HSE06 (partly with r²SCAN force constants) + T-matrix and Boltzmann transport gives antimony at the zirconium position in monoclinic ZrO2 in P21/c (charge +1, no free-carrier scattering, 1e20 defects/cm³) (remark: the same calculation in r2SCAN missed its lab check on dopants that give free carriers; the host's anharmonic force constants fit less well than usual) an average phonon-defect relaxation rate 1/τ at 8 THz, mass mismatch only of 8.6 ns⁻¹.

HSE06 ΔSCF gives an Al atom (bonded to 3 O at 1.76 to 1.78 Å and 1 N at 1.89 Å; bonded to the added N; 5.2 Å into the amorphous Al2O3 from the interface) at an O vacancy with added N (charge +1; 5.3 Å into the amorphous Al2O3 from the interface) in a stack of amorphous Al2O3 on amorphous InGaZn4O7 (remark: atoms' shifts narrowly missed their lab check; one small model of the interface; the frozen core made Al's shifts 12% off in test molecules) a change in the same atom's Al 2p binding energy on introducing the defect of 0.11 eV.

RPBE//rev-vdW-DF2 predicts that the dissociation of adsorbed CH3CHCHC into adsorbed CH3CCHC and H on the Al/Ru-terminated RuAl(110) surface (remark: not checked against measurements) has a ΔE_rxn (species adsorbed separately) of 0.20 eV.

r2SCAN predicts that an O atom (bonded to 3 Zn; 3.46 Å from the defect) at an O vacancy (charge +2; the missing O was bonded to 1 Ga and 3 Zn; nearest metals Zn at 2.3 Å, Zn at 2.8 Å, Zn at 3.3 Å, Zn at 3.3 Å and Zn at 3.6 Å) in amorphous Ga-Zn oxide (Ga:Zn = 1:2) (remark: not checked against measurements; a learned potential made the glass; includes a lasting rearrangement of the glass; without the cell's charged background, about 0.2 eV higher per unit of positive charge; with the core hole its sign may differ) has an O 1s binding energy shift without final-state effects, relative to the O average in the defect-free film of -0.82 eV and an O 1s binding energy shift without final-state effects, relative to the same atom in the absence of the defect of -0.32 eV.

LAK on r²SCAN geometries gives an In atom (bonded to 5 O; 3.73 Å from the defect) at an O vacancy (charge +2; the missing O was bonded to 3 In and 1 Zn; nearest metals Zn at 2.4 Å, In at 2.4 Å, In at 2.5 Å, In at 2.7 Å and In at 2.9 Å) in amorphous 1:3:6 indium-gallium-zinc oxide (remark: such values missed their lab check, which had only other elements; a learned potential made the glass; includes a lasting rearrangement of the glass) a nuclear quadrupole interaction constant C_Q(¹¹⁵In) of -177 MHz.

LDA on PBEsol geometries gives a random distribution of Zn on the Mo sublattice of cubic Mo in Im-3m (3.0 per 100 lattice sites) a Fermi-level DOS per atom of 0.56 states/(eV atom).

PBEsol on HSE06 geometries gives an indium vacancy complexed with silicon at the indium position in ZB InP (charge -1, spin 1/2, about C1 symmetry, nucleus: In with 4 P at 2.54 to 2.61 Å, 2.55 Å from the atom with the most spin) a site spin magnetisation (Voronoi-cell integration) of 0.008 electrons.

LDA gives zb-GaN:Ca,Ge with Ca on 12.5% and Ge on 12.5% of cation sites (stress-free, one quasi-random Ga36Ca6Ge6N48 cell) (remark: not checked against measurements) an energy above the wurtzite phase of 1.1 meV per formula unit.

RPBE//rev-vdW-DF2 gives BH3 adsorbed on the Ir(211) surface precovered with 14.6 × 10^14 F atoms/cm² (1.09 nm² cell) (remark: the same calculation in rev-vdW-DF2 missed its lab check on clean surfaces; the layer rearranges into a higher form than its reference, and a lower one may exist; the layer has a lower arrangement that the search missed) a surface binding energy of the adsorbate, Eb (negative if bound) of -0.63 eV.

DD-RSH-CAM gives a carbon interstitial in cubic ordered Ga0.875Al0.125As in F-43m (an ordered alloy) (remark: a lower state may be missing; a charge may not be stable; this method missed its lab check) a lowest charge state that is stable of -2 e.

r2SCAN predicts that an In atom (with a share of the trapped electrons; neighbours O at 2.12, 2.16, 2.24 and 2.29 Å; nearest metal In at 3.07 Å; 1.69 Å from the defect) at an O vacancy (charge 0; the missing O was bonded to 4 In; nearest metals In at 1.7 Å, In at 1.9 Å, In at 2.3 Å, In at 2.4 Å and Ga at 3.5 Å) in In-Ga-O in the amorphous phase (In:Ga at. ratio 2:1) (remark: a learned potential made the glass; it may ionize in a larger cell) has a defect-induced increase in the s-electron population of the atom's sphere of 0.09.

HSE06 predicts that B on Si's site with added H near the interface of pseudomorphic Si0.75Ge0.25 on Si(001) (0.7 Å into the Si from interface 1) (remark: one site in one model; a metastable level; the passivant doesn't stay bonded at the defect; this method missed its lab check) has a (-1/-2) charge transition level above the VBM of Si0.75Ge0.25 of 0.45 eV.